First-principles data

## Pd₂Co₅ (No. 12), lattice fixed to that of Co₅Ni₂
r²SCAN results
net spin moment: 1.36 μB/atom

## Ti₃Te₄ (No. 12), under 4.5 GPa pressure
LDA results
calculated E_gap: 0.00 eV

## Ga₃In₃P₅As (No. 156), +2% strain applied along the [1-100] axis
GGA-PBEsol results
E_strained − E_unstrained: 2.826 meV/atom
uniaxial stress (+ tensile, − compressive): 2.011 GPa

## IrCo₃Nb₂ (No. 166)
GGA-PBEsol results
ΔE_f: -0.27 eV per atom

## PtCu₅TaTi (No. 25)
EAM (force field) results
volume: 13.5 Å^3/atom

## Zr₂STe₃ (No. 164)
rev-vdW-DF2 results
volume: 28.5 Å^3/atom

## V₃GeN (No. 63), (001) plane strained biaxially by +3.6%
r²SCAN results
volume: 12.2 Å^3/atom

## AuAgNi₆ (No. 123), ferromagnetically ordered
GGA-PBEsol results
ΔE_f: 0.15 eV per atom

## RhBiSe (P213), +3% biaxial strain in the (111) plane, other dimensions held
r²SCAN results
average in-plane stress (tensile positive): 6.515 GPa

## TaWCo6 (Pmm2), -1% biaxial strain in the (001) plane
r²SCAN results
N(E) within ~0.2 eV of E_F: 0.706 states/eV per atom
DOS spin polarization near E_F: -30.69 %
maximum spin magnetic moment on a single atom: 1.030 Bohr magnetons

## Al₂RuCu (No. 123)
vdW-DF-cx results
remark: doubtful: it includes the strain energy of another functional's geometry
ΔE_f: -0.45 eV per atom

## Sn₄Mg₄TeSSe₆ (No. 8), lattice fixed to that of Mg₄Zn₄TeSSe₆
HSE results
calculated lowest direct band-gap energy E_dir: 0.941 eV

## ZnIn₂SiO₄ (No. 12)
MACE-MPA-0 (machine-learned potential) results
volume: 12.9 Å^3/atom

## C₆H₄BrNO (No. 4), under 4 GPa pressure
rVV10 results
electron effective mass: 3.80 m0

## MgPd₂Y₃ (No. 123)
SevenNet-0 (machine-learned potential) results
G_H: 16.78 GPa
Young's modulus (Voigt–Reuss–Hill average): 45.81 GPa
elastic stiffness c11: 82.69 GPa
elastic stiffness c12: 53.68 GPa
elastic stiffness c13: 47.22 GPa
elastic stiffness c33: 60.04 GPa

## Lu₄AsTe₃ (No. 65), under 0.5 GPa pressure
r²SCAN results
unit-cell parameter a: 8.489 Å
b-axis lattice constant: 11.91 Å
lattice parameter c: 4.161 Å
D_calc: 9.138 g/cm^3
mean distance to the closest neighbouring atom: 2.867 Å
shortest center-to-vertex distance in the Te coordination polyhedron: 2.981 Å

## Al₅B₂N₅P₂ (No. 160)
vdW-DF-cx results
N(E) within ~0.4 eV of E_F: 0.252 states/eV per atom

## MgAuPd₂ (No. 131), +1.5% strain applied along the [110] axis
PET-MAD-S 1.6 (machine-learned potential) results
volume: 16.1 Å^3/atom

## InNb₂Hf (No. 123)
GGA-PBEsol results
lowest q = 0 optical phonon frequency ν_opt (minus sign if imaginary): 112.1 cm^-1

## Ag₂Sb₂MnSe₆ (No. 12)
r²SCAN results
volume: 23.9 Å^3/atom

## Hf2TaB6 (P6/mmm)
SCAN results
N(E) within ~0.2 eV of E_F: 0.182 states/eV per atom

## In3GaPAs3 (Cm)
LDA results
calculated E_gap: 0.00 eV

## Zn₃Pb₄Se₇ (No. 160)
SOGGA11 results
calculated E_gap: 0.00 eV

## RhRuZr₆ (No. 139)
PET-OMat-S (machine-learned potential) results
volume: 20.3 Å^3/atom